crystal & system & method & remark & vertical (Franck–Condon) -3 → -2 transition level above the VBM [eV] & vertical transition level (-3 → -2), depth below the conduction band minimum [eV] \\
\hline
a-O$_{62.5}$Al$_{25}$Hf$_{12.5}$ & Co$_\text{Hf}$ center, mean across sites & hybrid DFT (HSE06) & this method missed its lab check; a learned potential made the glass & 3.99 & 1.74 \\